compound & symmetry & system & functional & remark & result \\
\hline
Zn single atom + V_S(top) in free-standing 1T-TiS$_2$ monolayer & - & - & HSE06+rVV10 on r²SCAN+rVV10 geometries & not checked against measurements; assumes that the spin changes freely & barrier to pass through the sheet from where it lands (from above) 1.62 eV; barrier to pass through the sheet from where it lands (from below) 1.31 eV \\
N2 Ta1 Ti1 & I4$_1$/amd & Ga diffusing by the vacancy mechanism, atomically ordered alloy, impurity substituting for nitrogen and paired with a vacant nitrogen site & DFT (r2SCAN) & not checked against measurements; activation energies built on it missed their lab check & migration barrier (within the (001) plane) 2.72 eV; upper bound on the migration barrier (in all three dimensions) 2.83 eV; top of the highest hop in which the guest moves (above the lowest guest-vacancy pair) 2.39 eV \\
t-HfO$_2$:Y (P42/nmc) with 12.5% Y on the cation sublattice and 3.12% charge-compensating V_O on the O sublattice & - & epitaxially strained to the (111) plane of the polar phase at +2% biaxial strain, in its own lowest-energy orientation, single Hf$_{28}$Y$_4$O$_{62}$ SQS & HSE06 on r²SCAN+rVV10 geometries & the same calculation in r2SCAN+rVV10 missed its lab check; the tetragonal cell is distorted, and is tetragonal only on average & energy relative to the polar Pca21 film -8.1 meV per formula unit \\
reaction Al(N(CH3)2)2(acac)* → Al(N(CH3)2)(acac)* + N(CH3)2* on Al-terminated NiAl(100) & - & acac: acetylacetonate & harmonic transition-state theory on RPBE//rev-vdW-DF2 & - & log10 of the forward rate constant in s⁻¹ (200 °C) 8.1; log10 of the forward rate constant in s⁻¹ (300 °C) 9.0; log10 of the forward rate constant in s⁻¹ (400 °C) 9.6; log10 of the backward rate constant in s⁻¹ (300 °C, per site at unit coverages) 4.2; log10 of the reaction probability per collision from the gas (300 °C) 0.0 \\
amorphous In-Ga-O with In:Ga = 1:2 & - & O atom (bonded to 1 In and 2 Ga; 3.83 Å from the defect) at interstitial H (charge -1; as H on metal; nearest metals Ga at 1.8 Å, In at 2.0 Å, In at 2.7 Å, Ga at 3.2 Å and In at 3.4 Å) & LAK on r²SCAN geometries & such values missed their lab check; a learned potential made the glass; usually not the lowest form at this charge; the sign means little, as η is near 1 & quadrupole coupling C_Q of ¹⁷O 4.42 MHz \\
dication [Hf(H$_2$PO$_4$)$_2$(H$_2$O)$_6$]²⁺ in water & - & dodecahedral, singlet, ligand bound by 2 phosphoryl O, protonated at phosphoryl O ×4; ligand, in any protonation state: phosphate & ωB97M-V/SMD//B3LYP-D4 with no outer waters & - & lowest Wiberg bond order from Hf to the ligand's phosphoryl O 0.63; highest Wiberg bond order from Hf to the ligand's phosphoryl O 0.66; lowest Wiberg bond order from Hf to water 0.34; highest Wiberg bond order from Hf to water 0.40 \\
cobalt disilicide & Fm$\bar{3}$m & Nb$_{Si}$, rich limits from the elemental reference phases or the onset of spontaneous vacancy formation, neglecting secondary compound phases & RPBE on r²SCAN geometries & not checked against measurements & solution energy (Co-rich, Nb from bulk Nb) -0.19 eV; solution energy (Si-rich, Nb from bulk Nb) 0.43 eV \\
SiO$_2$(101) (α-cristobalite, 4.9 single silanols/nm²) & - & band of the Hf-O stretch of O bonded to Hf and Zn (mixed with the Zn-O stretch of O bonded to Hf and Zn; Si-O stretch of OH bonded to Si; one mode per cell) at the reacting site after the step Zn-O-H* + HfCl4 → Zn-O-HfCl3* + HCl (earlier: ZnMe2 binds at O-H and loses Me as CH4, then H2O replaces the grafted group's Me with OH, releasing CH4), 1.6 nm² supercell & rev-vdW-DF2 & not checked against measurements; the product may have lower forms & infrared intensity (per cell, field normal to the surface) 73 km/mol \\
amorphous Ga-Zn oxide (Ga:Zn = 2:1) & - & Ga atom (bonded to 4 O at 1.80 to 1.94 Å), defect-free, quenched sample 6 & DFT (r2SCAN) & such values missed their lab check; a learned potential made the glass & quadrupole coupling C_Q of ⁷¹Ga 20.8 MHz; field-gradient asymmetry η 0.87 \\
bimolecular oxidative-addition reaction between RuH$_2$(PF$_3$)$_3$(g) and SiH$_2$Cl$_2$(g) producing RuH$_2$(SiH$_2$Cl)Cl(PF$_3$)$_3$(g) & - & - & transition-state theory with Eckart tunneling on r²SCAN-D4//ωB97X-D3(BJ) & the same calculation in ωB97M-V missed its lab check on rates; overstated, as the saddle lies below the reactants; may be far slower at low pressure & log10 of the rate constant in cm³ molecule⁻¹ s⁻¹ (100 °C, high-pressure limit) -12.4; log10 of the rate constant in cm³ molecule⁻¹ s⁻¹ (200 °C, high-pressure limit) -13.3; log10 of the rate constant in cm³ molecule⁻¹ s⁻¹ (300 °C, high-pressure limit) -13.8; log10 of the rate constant in cm³ molecule⁻¹ s⁻¹ (400 °C, high-pressure limit) -14.2 \\
reaction CH$_3$CH(CH$_3$)OH* → CH$_3$C(CH$_3$)OH* + H* on Rh(111) precovered with 1.3 hfac per nm² & - & 1.57 nm² cell, hfac: hexafluoroacetylacetonate & rev-vdW-DF2 & this method missed its lab check on clean surfaces' barriers; the clean surface's cell may differ in width & energy of the transition state less that on the clean surface, both relative to the gas -0.30 eV \\
gas-phase ligand exchange Ru(acac)2(CO)2 + BH3 → RuH(acac)(CO)2 + BH2OC(CH3)(CHC(CH3)(O)) & - & acac: acetylacetonate & PBE0-D3(BJ)//ωB97X-D3(BJ) (ωB97X-V for some structures) & not checked against measurements & transition-state enthalpy at 298 K (relative to the separated reactants, singlet path, step 1 of 2) -26.3 kJ/mol \\
breaking of the Ti-O bond in a cluster model of TiO$_2$, Ti(OH)$_3$-OTi(OH)$_3$, on reaction with F⁻ in the aqueous phase & - & 1 M etchant, 6 more waters treated explicitly, bond from the metal to the incoming group forms first & r²SCAN-D4/SMD//B3LYP-D4 & this method missed its lab check; the change with temperature is unreliable; the metal has fewer neighbors than in many solids, so may react far more easily than its film; the metal may hold too few waters; ωB97M-V's barriers on metals are below measured ones; forms with a further bridge, which can be much lower, were left out & log10 of the Eyring rate per bond in s⁻¹ (80 °C, 1 mol/L of etchant) 6.4 \\
cobalt monosilicide & P2$_1$3 & randomly distributed Si vacancies, defect concentration 12% on the Si sublattice, 6.2 per 100 sites overall, FM starting configuration & LDA on PBEsol geometries & not fully relaxed & mean size of an atom's magnetic moment 0.01 μB; largest size of an atom's magnetic moment 0.71 μB \\
transition state of the gas-phase ligand exchange Cu(dmap)2 + SiH2I2 → Cu(dmap)I + SiH2IOCH(CH2N(CH3)2)(CH3) & - & doublet path; dmap: 1-dimethylamino-2-propoxide & ωB97X-D3(BJ) & - & Cu-O distance (breaking bond) 2.06 Å; Cu-O Mayer bond order (breaking bond) 0.65; Si-I distance (breaking bond) 2.73 Å; Si-I Mayer bond order (breaking bond) 0.69; Cu-I distance (forming bond) 2.67 Å; Cu-I Mayer bond order (forming bond) 0.51 \\
BN & F-43m & Cu on B's site, net spin 2 μB at charge 0 and 1 μB at charge -1, in a metastable form at charge 0 & hybrid DFT (HSE06) & such values missed their lab check & emission width at 0 K (electron capture at charge 0) 0.47 eV \\
amorphous In-Zn-O with In:Zn = 1:3 & - & Zn atom (bonded to 5 O; 2.69 Å from the defect) at interstitial H (charge -1; as H on metal; nearest metals Zn at 1.6 Å, In at 1.9 Å, Zn at 2.7 Å, Zn at 3.0 Å and Zn at 3.1 Å) & DFT (r2SCAN) & such values missed their lab check; a learned potential made the glass; usually not the lowest form at this charge & quadrupole coupling C_Q of ⁶⁷Zn -16.8 MHz; field-gradient asymmetry η 0.36 \\
hydroxylated monoclinic ZrO2(-111), with 4.5 bridging OH per nm² & - & O atom (bonded to C and Al, and to Zr of the surface) of intact adsorbed AlMe2(OiPr), coverage 0.75 per nm² & r²SCAN ΔSCF on r²SCAN+rVV10 geometries & not checked against measurements; a bond of the surface opens & core-level O 1s binding-energy shift (relative to O bonded to C and Al in gaseous AlMe2(OiPr)) -0.63 eV; initial-state part of the O 1s shift (relative to O bonded to C and Al in gaseous AlMe2(OiPr)) 0.81 eV; final-state (screening) part of the O 1s shift (relative to O bonded to C and Al in gaseous AlMe2(OiPr)) -1.44 eV \\
O in an interstitial site at the N-terminated wurtzite-AlN(000$\bar{1}$)/Al$_3$Sc(111) coincidence interface & - & one impurity atom per 1.16 nm², near-coincidence match of 4:13 surface cells, in-plane rotation 13.9°, misfit accommodated by straining AlN 3.2% and 3.2% & RPBE & not checked against measurements; an idealized interface, with no sites tried inside the AlN & segregation energy from an interstitial site in bulk Al3Sc (negative if bound) (most stable site) -1.62 eV \\
TiN(111) terminated by a full NH layer at the next N lattice sites & - & reaction N-H* + AlMe2(OiPr) → N-AlMe(OiPr)* + CH4 (first ligand exchange), surface cell area 0.93 nm² & r²SCAN+rVV10 & - & Bader charge of the reacting N atom at the transition state -1.80 e; Bader charge of the reacting H atom at the transition state 0.34 e; Bader charge of the reacting Al atom at the transition state 2.48 e; Bader charge of the reacting C atom at the transition state -0.53 e \\
a-SiC:H (42 at.% H, Si$_{40}$C$_{44}$H$_{60}$) & - & reaction Si-Si + CH3OH → Si-OCH3 + H-Si of one molecule with one Si-Si bond, FS, typical 2.38 Å Si–Si bond with attacked Si (3 C, 1 Si) and leaving Si (3 C, 1 Si, angles to the bond 97°, 109°, 115°) & r²SCAN+rVV10 & the glass is a bond-switching model; other bonds change too & Bader charge of the attacked Si 2.84 e; Bader charge of the leaving Si 2.72 e; Bader charge of the molecule's O -1.37 e; Bader charge of the transferred H -0.75 e \\
the gas-phase protolysis MoBr4 + HCl → MoBr3Cl + HBr & - & - & ωB97M-V//ωB97X-D3(BJ) & this method missed its lab check on transition metals' reaction enthalpies & reaction enthalpy at 298 K 5.7 kJ/mol; Gibbs energy of reaction at 100 °C and 1 bar -0.2 kJ/mol; Gibbs energy of reaction at 200 °C and 1 bar -2.0 kJ/mol; Gibbs energy of reaction at 300 °C and 1 bar -3.8 kJ/mol; Gibbs energy of reaction at 400 °C and 1 bar -5.6 kJ/mol \\
solution-phase oxidation by HO$_2$⁻ of the Si–Si linkage in SiH$_2$(SiH$_3$)–SiH$_3$ (a cluster mimicking silicon, with water as solvent) & - & 1 M etchant, +6 explicit H2O, multi-step oxidation & ωB97M-V/SMD//B3LYP-D4 & this method missed its lab check & gas-phase electronic part of the Gibbs energy barrier at 25 °C -51.4 kJ/mol; continuum solvation part of the Gibbs energy barrier at 25 °C 55.0 kJ/mol; zero-point part of the Gibbs energy barrier at 25 °C 5.6 kJ/mol; thermal enthalpy part of the Gibbs energy barrier at 25 °C 2.9 kJ/mol; entropic (-TΔS) part of the Gibbs energy barrier at 25 °C 46.0 kJ/mol \\
In-Ga-Zn oxide (amorphous, 3:1:1 metal atomic ratio) & - & O atom (bonded to 3 In and 1 Ga; 3.33 Å from the defect) at interstitial H (charge +1; as a hydroxyl; nearest metals Zn at 2.4 Å, Zn at 2.4 Å, In at 2.7 Å, In at 2.9 Å and Ga at 3.0 Å) & HSE06 on r²SCAN geometries & such values missed their lab check; a learned potential made the glass & quadrupole coupling C_Q of ¹⁷O -3.20 MHz \\